Computed values

one manganese atom on an unsupported 1H-WS₂ monolayer with a pair of sulfur vacancies stacked directly above one another in the two faces
functional: RPBE on r²SCAN+rVV10 geometries
remark: not checked against measurements; assumes that the spin changes freely
energy barrier for passing through the monolayer from the landing site: 3.91 eV